First-principles data

Zr5CSb3 (P6_3/mcm, No. 193) was studied in Meep, on r²SCAN, where its wire-grid polarizer extinction ratio at 365 nm equals 29.2 dB and its wire grid polarizer transmission (365 nm) equals 65 %. A (001) slab of AlI2Cl5 (Pmn2_1, No. 31) was studied in r²SCAN+rVV10, where its surface energy equals 0.06 J/m^2. Within r2SCAN meta-GGA, Ta2Bi4O11 (P-1, No. 2) (gap: HSE06, wavelength: 589, thickness: 500) is found to have a calculated Kane energy E_P of the lowest direct interband transition of 0.00 eV. SrCsP (P4/nmm, No. 129) was studied in r2SCAN meta-GGA, where its magnetic moment per atom equals 0.00 Bohr magnetons per atom. Within r²SCAN+rVV10, HgAg2SiS4 (Pmn2_1, No. 31) is found to have a bulk modulus K of 64 GPa. Within HSE06 hybrid DFT, CdCa3O4 (Pm-3m, No. 221) is found to have a calculated smallest valence-to-conduction band separation at the same k-point of 3.46 eV. A (031) slab of Ir2Mn (Immm, No. 71) was studied in r2SCAN meta-GGA, where its work function φ equals 5.17 eV. Within r²SCAN+rVV10, a (1-11) slab of TlTeS (P1, No. 1) is found to have a surface energy of 0.36 J/m^2. Within HSE06 hybrid DFT, ZnHgTe2 (I-42d, No. 122) is found to have a calculated band gap of 1.05 eV. In2PuSb (P4/mmm, No. 123) was studied in r2SCAN meta-GGA, where its V/N equals 25.6 Å3/atom. Within BSE on r²SCAN, BaZn2O3 (Cmc21) is found to have an oxygen K-edge XANES linear dichroic signal of 1.02 Mb and a Bethe-Salpeter exciton binding energy E_b of the first O 1s absorption peak of -1.3 eV. Within r²SCAN+U, CrGdTeO6 (P-31c, No. 163) is found to have a bulk modulus K of 158 GPa. SnTi6Sb (Pm-3, No. 200) was studied in r2SCAN meta-GGA, where its formation enthalpy equals -0.39 eV/atom. Within r2SCAN meta-GGA, ScLa3Se6 (R-3, No. 148) is found to have an ε_∞ (r2SCAN) of 6.43. A (10-1) slab of Ti5ZnN6 (C2/m, No. 12) was studied in r2SCAN meta-GGA, where its surface energy equals 1.33 J/m^2. Within r²SCAN+rVV10, a (10-2) slab of BiCa2F (P2_1/c, No. 14) is found to have a surface energy of 0.56 J/m^2.